Computed values

[DFT-LDA] ZrMoS4 (Pmma), neutral S-site vacancy (VS) (next to 1 Mo and 2 Zr), 24-atom cell, from the pure elements: formation energy = 2.5 eV